Calculated properties

Crystal  Symmetry  System  Theory  Remark  Substitution energy [eV]
MgZn₂WO₆  R3, rhombohedral  In substitutional on Zn (In_Zn) (3-fold site), substituted fraction x = 1/8  vdW-DF2  doubtful: it includes the strain energy of another functional's geometry  1.26